transition-state theory on HSE06-D3(BJ)//r²SCAN+rVV10 (no better than guessing on published processes) predicts that the initial uptake of PH3 with no inhibitor on bare (100) face of germanium (asymmetric dimers, p(2×2) periodicity) versus noncrystalline SiO2 carrying 4.1 OH groups per square nanometre (precursor at 10 Pa) (remark: r2SCAN+rVV10 missed its lab check on sticking probabilities; first steps on ideal surfaces, not a film's selectivity; one patch of a glass that a learned potential made; the limits are for a further step that takes 1 s or no time; the slab has a lower form; this approach missed its lab check on selectivity; uptake on bare Ge may be too low) has a lower limit of log10 of the uptake rate on bare Ge over that on SiO2 (400 °C) of 11.5, a lower limit of log10 of the uptake rate on bare Ge over that on SiO2 (500 °C) of 8.4, a lower limit of log10 of the uptake rate on bare Ge over that on SiO2 (600 °C) of 6.0, a upper limit of log10 of the uptake rate on bare Ge over that on SiO2 (400 °C) of 20.7, a upper limit of log10 of the uptake rate on bare Ge over that on SiO2 (500 °C) of 19.2 and a upper limit of log10 of the uptake rate on bare Ge over that on SiO2 (600 °C) of 17.1.